NiPt2Zn [I4/mmm, no. 139], substitutional Au on the Pt site, 1 out of 16 by r²SCAN -> a 3.937 Å, cell parameter along the c axis 7.100 Å, average distance from the dopant site to its 12 nearest neighbors 2.718 Å, relative change in volume per atom 0.627 %